Calculated properties

Compound & Functional & Thermal ionisation energy of the first trapped electron [eV] & First-electron optical trap depth [eV] & E_binding [eV] \\
\hline
threefold vacancy beside Ta in HfO2 at Δμ(O) = −1 eV & VASP (PBEsol, Makov-Payne) & 1.72 & 2.85 & -0.530 \\